{"formula": "β-Mg2Si (111)/orthorhombic Ag3PS4 (010) interface", "xc": "r2SCAN+rVV10 with HSE06 band edges", "VBO (Mg2Si − Ag3PS4) [eV]": 1.58, "CBO (Mg2Si − Ag3PS4) [eV]": -0.18}
{"formula": "TiN(001) on Ca-ended CaZrO3(010) (orthorhombic perovskite structure)", "xc": "r2SCAN+rVV10 with HSE06 band edges", "barrier height Φ_Bn [eV]": 0.74}
{"formula": "cubic Si (110)/cubic GaN (110) interface", "xc": "r2SCAN+rVV10 with HSE06 band edges", "VBO (Si − GaN) [eV]": 1.83, "CBO (Si − GaN) [eV]": -0.06, "lab value": "the interface of GaN with Si: valence band offset 1.8 eV (in size), conduction band offset 0.5 eV (in size)"}
{"formula": "Cu (111)–monolayer GeS interface", "xc": "r2SCAN+rVV10 with HSE06 band edges", "remark": "this method failed a lab check: a barrier's change between two contacts, against spectra", "barrier height Φ_Bn [eV]": 0.98, "barrier height Φ_Bp [eV]": 1.42}
{"formula": "Ge/Hg0.125Mg0.875S on Ge(110)", "xc": "HSE06 + spin-orbit coupling", "remark": "this method failed a lab check: barrier for electrons", "CBO (Hg0.125Mg0.875S − Ge) [eV]": 0.067}
{"formula": "AuIn2 (111)–monolayer MoSi2N4 interface", "xc": "r2SCAN+rVV10", "work of separation without relaxation [J m⁻²]": 0.294, "sheet-to-surface distance [Å]": 3.31, "contact work function [eV]": 4.115, "sheet-induced vacuum level shift [eV]": -0.379}
{"formula": "F-43m AlSb(111)B on P63/mmc MoSe2(0001)", "xc": "r2SCAN+rVV10", "work of separation (WoS) [J m⁻²]": 0.40, "shortest nearest-neighbour distance across the interface [Å]": 2.51, "interfacial dipole shift [eV]": 0.36}
{"formula": "V on N-terminated diamond(110)", "xc": "r2SCAN with HSE06 band edges", "remark": "this method failed its lab check", "barrier height Φ_Bn [eV]": 2.80, "barrier height Φ_Bp [eV]": 2.50}